{"compound": "c-BN", "system": "C-Mg pair (C_B–Mg_B), charge +1, spin 1/2, about Cs symmetry, nucleus: B with 4 N at 1.53 to 1.57 Å, 1.53 Å from the atom with the most spin, mean of 2 alike", "method": "r2SCAN on HSE06 geometries", "¹¹B quadrupolar coupling constant C_Q [MHz]": 0.30, "N↑ − N↓ in the atom's Voronoi cell [electrons]": -0.003}